{"compound": "Sr3Au2Sn2", "space_group": "No. 12", "system": "neutral Au-on-Sn antisite (Au_Sn), supercell size: 28 atoms", "method": "r2SCAN+SOC", "density of states within about 0.4 eV of the Fermi level [states/eV per atom]": 0.462}
{"compound": "Pt2AuSn4", "space_group": "No. 166", "method": "PET-OMat-S (machine-learned potential)", "elastic constant C44 [GPa]": 21.28, "Poisson's ratio (Hill average)": 0.379, "longitudinal speed of sound in a polycrystal [km/s]": 3.332, "transverse speed of sound in a polycrystal [km/s]": 1.470, "elastic Debye temperature [K]": 174.1}
{"compound": "germanium monosulfide", "system": "neutral vacancy on the Ge sublattice (V_Ge) in a sheet, Ge-rich environment, 32 atoms per supercell", "method": "PBEsol", "defect formation energy [eV]": 2.50}
{"compound": "AgGa6Sn", "space_group": "No. 123", "system": "neutral Ga-on-Ag antisite (Ga_Ag), supercell size: 32 atoms", "method": "r2SCAN", "mean outward shift of the defect site's first shell of neighbours [Å]": 0.013, "largest shift of a host atom [Å]": 0.067}